First-principles data

r2SCAN run on Si vacancy near the SiO2-covered polar faces of 4H-SiC, in the 4H-SiC, 0.7 Å away from interface 1 with SiO2, Si face (0001) (remark: one site in one model; a metastable level in HSE06; the defect moves or rebonds away from this site; includes a wider rearrangement of the stack; its rebonding leaves an atom further out short of a bond; a broken-symmetry spin state; the same calculation in HSE06 missed its lab check) finished: transition level above valence band of 4H-SiC (0/-1) = 1.61 eV